First-principles data

formula; symmetry; method; result
HFeSe2; Pnnm; TPSS; "average DOS within approximately ±0.2 eV of the Fermi level 0.290 states/eV per atom; spin polarisation of the electronic states near the Fermi level 0.12 %; largest on-site spin moment 0.689 μ_B"
Ag₃In₄; #139; PBEsol; average DOS within approximately ±0.2 eV of the Fermi level 0.323 states/eV per atom